Calculated properties

## Dy4Ni9Si5 (space group R-3m)
PBE results
cell volume per atom: 14.5 Å3/atom